With r²SCAN, we obtain for a Zn atom (bonded to 4 O; 3.77 Å from the defect) at an O vacancy with one H 3.0 Å away (charge -1; as H on metal; the missing O was bonded to 1 In and 3 Zn; the metals nearest to the vacant site are Zn at 1.4 Å, Zn at 1.5 Å, In at 2.1 Å, Zn at 2.5 Å and Zn at 3.2 Å) in amorphous In-Zn oxide (In:Zn = 1:3) (remark: such values missed their lab check; a learned potential made the glass; it may ionize in a larger cell; metals trap two of the electrons, and in HSE06 such forms are almost never as stable as charge +1) a ⁶⁷Zn C_Q of 18.3 MHz and an asymmetry parameter of the nuclear quadrupole interaction of 0.87. With r2SCAN with semicore states, we obtain for a Zn atom (bonded to 4 O at 1.90 to 2.09 Å) in amorphous gallium zinc oxide with an atomic Ga:Zn ratio of 1:2 (defect-free, quenched sample 7) (remark: such values missed their lab check; a learned potential made the glass) a ⁶⁷Zn C_Q of 38.8 MHz.